{"formula": "bare m-HfO2(001) surface", "case": "surface Hf atom (bonded to 4 O, and to N of the adsorbate; 0.8 Å below the adsorbate-free surface's top heavy atom) beside reacted SiMe3(NHSiMe3) (split into C3H10NSi (on Hf) and C3H9Si (on O)), coverage 0.95 × 10¹⁴ cm⁻²", "xc": "HSE06 ΔSCF on r2SCAN+rVV10 geometries", "remark": "its lab check passed, but had no case like this; the surface is metastable, as it has a lower form; its calibration, in a metal, may not carry over; other products may be lower; less sure for a transition metal in a compound", "Hf 4f7/2 core-level binding energy (CLBE, from the surface's pre-adsorption vacuum level, aligned to one measured peak) [eV]": 22.08}
{"formula": "a-In–Ga–Zn–O with cation ratio In:Ga:Zn = 1:3:2", "case": "Ga atom (bonded to 4 O; 2.92 Å from the defect) at an O vacancy (charge +2; the missing O was bonded to 1 In and 2 Ga; nearest metals In at 2.2 Å, Ga at 2.4 Å, Ga at 2.8 Å, Ga at 2.9 Å and Zn at 3.0 Å)", "xc": "HSE06 on r2SCAN geometries", "remark": "such values missed their lab check; a learned potential made the glass; the sign means little, as η is near 1", "quadrupole interaction constant C_Q of the ⁷¹Ga nucleus [MHz]": 20.1}
{"formula": "tetragonal (P42/nmc) Hf0.5Zr0.5O2", "case": "clamped to the polar phase's (011) plane at -1% biaxial strain, in its own lowest orientation, one quasi-random Hf16Zr16O64 cell", "xc": "LDA", "remark": "the same calculation in r2SCAN+rVV10 missed its lab check", "total energy relative to the ferroelectric orthorhombic (Pca2_1) film [meV per formula unit]": 37.1}
{"formula": "non-crystalline SiO2 with free OH at an areal density of 1.4 nm⁻²", "case": "etch step (*O)SiF3 + HF(g) + H2O(g) → *OH + H2O(g) + SiF4(g) (HF breaking the last Si-O back bond, with H2O as the proton's relay; once the site has reacted with 2 HF), reacting Si initially has nearest neighbors F at 1.56, 1.57 and 1.58 Å and O at 1.59 Å and loses its bond to the one at 1.59 Å, 1.45 nm² cell", "xc": "RPBE//r2SCAN+rVV10", "remark": "r2SCAN+rVV10 missed its lab check on barriers; one patch of a glass that a learned potential made; one site of one small amorphous model; the surface is metastable, as it has a lower form", "energy barrier from the adsorbed reactants to the transition state [eV]": 0.58, "energy of the transition state with respect to the infinitely separated reactants [eV]": 0.18, "backward activation energy Ea,b (adsorbed products as reference) [eV]": 0.59, "overall Ea (max. rise from any state to a later one, incl. desorption) [eV]": 0.58}
{"formula": "gas-phase dissociative ionization e⁻ + TeH(NHtBu) → TeH⁺ + NHtBu + 2 e⁻", "xc": "PBE0-D3(BJ)//ωB97X-D3(BJ)", "remark": "not checked against measurements", "thermodynamic threshold energy at 0 K [eV]": 10.96}
{"formula": "hydroxylated α-Al2O3(0001), with 15.3 bridging OH per nm²", "case": "surface O atom (bonded to H and 2 Al, and to Zn of the adsorbate; 0.1 Å above the adsorbate-free surface's top heavy atom) beside the adsorbed product of the step O-H* + O-ZnEt* → (O)2Zn* + C2H6 (earlier: ZnEt2 binds at O-H and loses Et as C2H6), coverage 0.73 per nm²", "xc": "r2SCAN on r2SCAN+rVV10 geometries", "remark": "the product may have lower forms", "atoms-in-molecules (AIM) charge on O in the ground state [e]": -1.44, "atoms-in-molecules (AIM) charge on O with the core vacancy present and its charge counted [e]": -0.89}
{"formula": "the gas-phase protolysis Ru(dmpd)2 + HI → Ru(dmpd)I + Hdmpd", "case": "Hdmpd: 2,4-dimethyl-1,3-pentadiene, dmpd: 2,4-dimethylpentadienyl", "xc": "ωB97M-V//ωB97X-D3(BJ)", "remark": "this method missed its lab check on transition metals' reaction enthalpies", "reaction enthalpy ΔHr (298 K) [kJ mol⁻¹]": 58.4, "reaction free energy ΔG at 100 °C and 1 bar [kJ mol⁻¹]": 22.8, "reaction free energy ΔG at 200 °C and 1 bar [kJ mol⁻¹]": 14.2, "reaction free energy ΔG at 300 °C and 1 bar [kJ mol⁻¹]": 6.1, "reaction free energy ΔG at 400 °C and 1 bar [kJ mol⁻¹]": -1.7}
{"formula": "Br-doped 2H-MoSe2 (P63/mmc) with 1% of Se sites substituted (3.2×10²⁰ cm⁻³)", "case": "bulk layered structure, periodically repeated neutral impurities, r2SCAN+rVV10 lattice of the pure host, spin-orbit coupling not included", "xc": "r2SCAN on r2SCAN+rVV10 geometries", "remark": "not checked against measurements; the mass is rough, as the band is strongly mixed", "band velocity at EF normalised to the undoped value after correction for band folding by the dopant array": 1.02}
{"formula": "a P vacancy near the interface of pseudomorphic In0.5Ga0.5P on GaAs(001)", "case": "6.3 Å into the In0.5Ga0.5P from interface 1, at a site bonded to 2 Ga + 2 In", "xc": "HSE06", "remark": "one site in one model; this method missed its lab check", "thermodynamic charge-state transition energy (+1/-1) from the valence band top of GaAs [eV]": 0.83, "Ec − E(+1/-1), GaAs [eV]": 0.42, "thermodynamic charge-state transition energy (+1/-1) from the valence band top of In0.5Ga0.5P [eV]": 1.19, "Ec − E(+1/-1), In0.5Ga0.5P [eV]": 0.57}
{"formula": "amorphous In-Ga oxide (In:Ga = 1:2)", "case": "O atom (bonded to 1 In and 2 Ga; 3.68 Å from the defect) at interstitial H (charge -1; as a hydroxyl; nearest metals Ga at 2.3 Å, Ga at 2.5 Å, In at 2.5 Å, Ga at 2.9 Å and In at 3.0 Å)", "xc": "HSE06 on r2SCAN geometries", "remark": "such values missed their lab check; a learned potential made the glass; metals trap two of the electrons, and in HSE06 such forms are almost never as stable as charge +1; includes a lasting rearrangement of the glass", "¹⁷O NMR quadrupolar coupling parameter C_Q [MHz]": 4.70}
{"formula": "vacant arsenic site near the boundary between the HfO2 overlayer and indium-terminated InAs(001)", "case": "d = 5.0 Å from interface 1 on the InAs side, upper InAs (001) face with cation termination contacting HfO2, 4×In coordination", "xc": "HSE06", "remark": "one site in one model; one charge is only metastable; this method missed its lab check; includes rebonding", "defect transition level above the valence band of InAs for charge +2 → +1, without lattice relaxation after the transition [eV]": 0.53, "E(q = +1, geometry of q = +2) − E(q = +1, relaxed geometry) [eV]": 0.81, "mass-weighted displacement ΔQ between charge states +2 and +1 [amu^½ Å]": 11.0}
{"formula": "the reaction CHNH* → HCN* + H* on Al/Cu-terminated θ-CuAl2(101)", "xc": "optB88-vdW//rev-vdW-DF2", "remark": "not checked against measurements", "reaction energy with each species adsorbed separately [eV]": 0.03}
{"formula": "clean RuAl(110) surface", "case": "C atom (bonded to O and 2 C) of intact adsorbed phenol, coverage 1.00 × 10¹⁴ cm⁻²", "xc": "r2SCAN+rVV10", "interatomic distance between bonded C and O atoms [Å]": 1.37, "C-C bond length (min) [Å]": 1.39, "length of the longest carbon–carbon bond [Å]": 1.44, "z − z(top heavy atom of the adsorbate-free surface) [Å]": 2.3}
{"formula": "reaction AlH2(iPr-amd)* → AlH2* + iPr-amd* on Al-terminated Ni2Al3(10-11)", "case": "iPr-amd: N,N'-diisopropylacetamidinate", "xc": "harmonic transition-state theory on RPBE//rev-vdW-DF2", "log10 of the forward rate coefficient in s⁻¹ at 200 °C": 5.4, "log10 of the forward rate coefficient in s⁻¹ at 300 °C": 6.9, "log10 of the forward rate coefficient in s⁻¹ at 400 °C": 7.8, "log10 of the reverse rate constant in s⁻¹ at 300 °C, per site at unit coverages": -2.0, "log10 of the reactive sticking coefficient at 300 °C": -12.7}
{"formula": "Al1 As8 Ga7", "sg": "F-43m", "case": "point defect Zn_Ga, ordered-alloy host, Wyckoff position 24g, coordinated by 4 As atoms (mean bond length 2.46 Å)", "xc": "r2SCAN", "zinc Bader net charge at a total defect charge of -1 [e]": 0.58}
{"formula": "tetragonal strontium titanate", "case": "point defect Ru_Ti, charge 0, spin 1, about C1 symmetry, nucleus: Sr with 12 O at 2.65 to 2.87 Å, 3.39 Å from the atom with the most spin", "xc": "PBEsol on HSE06 geometries", "remark": "some of the distortion may be the host's own; the sign means little, as η is near 1", "CQ(⁸⁷Sr) [MHz]": 2.43}